N at the Σ13 (431)[-111] symmetric tilt grain boundary in bcc Mo, one solute atom per 1.01 nm² by r²SCAN (remark: this method missed its lab check) → ΔE_seg for the lowest-energy segregation site, bulk Mo interstitial reference (negative = attractive) -1.66 eV